DFT results

Formula  Symmetry  System  Method  Remark  Result
Ag$_4$WO$_5$  I4/m  (001) in-plane biaxial strain of +2%, no out-of-plane cell relaxation  r2SCAN meta-GGA  -  energy relative to the unstrained cell 3.948 meV/atom; mean in-plane stress, positive in tension 2.377 GPa
LaBiS  P4/nmm  biaxial ε$_∥$ = -2.4%, (001) plane  DFT (PBEsol)  -  energy relative to the unstrained cell 20.96 meV/atom; mean in-plane stress, positive in tension -5.319 GPa
Ti6CoPt  I4/mmm  -1% biaxial strain in the (001) plane  DFT (PBEsol)  -  energy relative to the unstrained cell 1.845 meV/atom; mean in-plane stress, positive in tension -1.961 GPa
Rh$_3$Zn$_2$Sb  P$\bar{3}$m1  uniaxially strained by -2.4% along [11$\bar{2}$0]  PET-MAD-S 1.6 (machine-learned potential)  -  energy relative to the unstrained cell 3.529 meV/atom; uniaxial stress, positive in tension -2.925 GPa
PbGeSi  P$\bar{3}$m1  (0001) in-plane biaxial strain of +2.4%, no out-of-plane cell relaxation  PET-MAD-S 1.6 (machine-learned potential)  -  energy relative to the unstrained cell 11.60 meV/atom; mean in-plane stress, positive in tension 2.796 GPa
MgFePd$_6$  P4/mmm  biaxial ε$_∥$ = +1%, (001) plane  DFT (PBEsol)  -  energy relative to the unstrained cell 1.242 meV/atom; mean in-plane stress, positive in tension 1.420 GPa
wurtzite InN  P63mc  +3.38% shear strain between [1-100] and [11-20]  optPBE-vdW  -  energy relative to the unstrained cell 2.927 meV/atom; shear stress 1.734 GPa
Ti$_2$Cu$_3$  I4/mmm  (001) in-plane biaxial strain of +1%, no out-of-plane cell relaxation  r2SCAN meta-GGA  doubtful  energy relative to the unstrained cell 2.691 meV/atom; mean in-plane stress, positive in tension 3.001 GPa
HfZr$_2$NiSi$_4$  Pm  biaxial ε$_∥$ = -1.5%, (010) plane  MACE-MPA-0 (machine-learned potential)  -  energy relative to the unstrained cell 5.078 meV/atom; mean in-plane stress, positive in tension -3.376 GPa
Ga$_2$S$_2$Te  I4$_1$md  +1% axial strain along [100] at fixed cross-section  SevenNet-l3i5 (machine-learned potential)  -  energy relative to the unstrained cell 0.395 meV/atom; uniaxial stress, positive in tension 0.459 GPa
CaMg$_2$Ir  Cmcm  biaxial ε$_∥$ = +1%, (001) plane  PET-OMAD-S (machine-learned potential)  -  energy relative to the unstrained cell 0.633 meV/atom; mean in-plane stress, positive in tension 0.688 GPa
CaInAlSe$_4$  I$\bar{4}$  (100) in-plane biaxial strain of +2%, no out-of-plane cell relaxation  OFR2  -  energy relative to the unstrained cell 3.321 meV/atom; mean in-plane stress, positive in tension 1.053 GPa
Cd$_6$S$_2$SeTe$_3$  Cm  biaxial ε$_∥$ = +1%, (001) plane  PET-OMAD-S+D3(BJ) (machine-learned potential)  -  energy relative to the unstrained cell 0.960 meV/atom; mean in-plane stress, positive in tension 0.531 GPa
alpha-bismuth  -  biaxial ε$_∥$ = +1%, (10$\bar{1}$0) plane  PET-OMAD-S (machine-learned potential)  -  energy relative to the unstrained cell 1.022 meV/atom; mean in-plane stress, positive in tension 0.474 GPa
ordered Cd$_{0.75}$Zn$_{0.25}$S$_{0.5}$Te$_{0.5}$  R3m  biaxial ε$_∥$ = +1%, (0001) plane  r2SCAN meta-GGA  -  energy relative to the unstrained cell 1.620 meV/atom; mean in-plane stress, positive in tension 0.898 GPa
YCo3  R-3m  +1.6% uniaxial strain along [0001]  MACE-MPA-0 (machine-learned potential)  -  energy relative to the unstrained cell 1.757 meV/atom; uniaxial stress, positive in tension 2.418 GPa